Computed values

4-layer stack of BN in Ab Bc Cb Bc stacking, stacking listed bottom to top, anions in uppercase | r²SCAN+rVV10 (remark: not checked against measurements) | interlayer binding energy (per interface): 21.12 meV/Å² | electrostatic potential step (vacuum above minus below): 120.1 mV | out-of-plane 2D polarization (positive upward): 1.063 pC/m
bilayer α-In2Se3 (tetrahedral sides facing each other) sliding from AcBbA BcCaB to AcBbA CaAbC stacking, +1% in-plane biaxial strain, sites labeled bottom to top, uppercase for anions and lowercase for cations | optB86b-vdW (remark: not checked against measurements; a layer's own planes slip at some shifts, so it may keep its form only by symmetry; sensitive to the choice of valence shells) | interlayer binding energy: 18.76 meV/Å² | peak interlayer shear stress: 325 MPa
a 5-layer stack of WSe2 in AbA BcB CaC BcB CbC stacking, sites lettered from the bottom, anions in capitals | r²SCAN+rVV10 (remark: not checked against measurements) | interlayer binding energy (per interface): 22.05 meV/Å² | electrostatic potential step (vacuum above minus below): -48.0 mV | out-of-plane 2D polarization (positive upward): -0.425 pC/m
WS2 (4 layers, stacking order AbA CaC BcB CbC), stacking listed bottom to top, anions in uppercase | r²SCAN+rVV10 (remark: not checked against measurements) | interlayer binding energy (per interface): 22.34 meV/Å² | electrostatic potential step (vacuum above minus below): 108.9 mV | out-of-plane 2D polarization (positive upward): 0.964 pC/m
3-layer MoS2 with AbA CaC AbA stacking, stacking listed bottom to top, anions in uppercase | r²SCAN+rVV10 (remark: not checked against measurements) | interlayer binding energy (per interface): 21.89 meV/Å²